* BiFe2SbO6 (space group Cmc2_1): r²SCAN+U E_f -1.52 eV/atom
* LiTiO2 (space group I41/amd): r²SCAN computed energy gap 0.00 eV
* Sr3GeBr2 (space group Immm): r²SCAN+rVV10 computed minimum direct energy gap 0.31 eV
* ZrSi6 (space group Cmcm): r²SCAN E_f -0.13 eV/atom